First-principles data

Compound; Space group; Functional; Total magnetic moment per atom [Bohr magnetons per atom]
CaCu3Al2; #65; DFT-r2SCAN; 0.00